Computed values

## LaCuMg2Se4 (lanthanum copper magnesium selenide) (space group Cmcm, #63)
HSE06 results
calculated band-gap energy: 1.70 eV

## TaMn2Pt3 intermetallic (space group P4/mmm, #123)
r2SCAN results
plasma frequency ω_p: 3.50 eV
v_F,rms: 5.71 ×10⁵ m/s
ρλ: 25.3 ×10⁻¹⁶ Ω m²
minimum plasma frequency: 2.44 eV
highest plasma frequency ω_p in any direction: 3.92 eV
product of bulk resistivity and mean free path (ρ_0λ) along the optimal axis: 21.0 ×10⁻¹⁶ Ω m²